At the HSE06 hybrid DFT level, the (001) CuWO4 surface (#14) (10.5 Å film) (remark: not the ground state) shows a CBM depth below vacuum of 4.89 eV.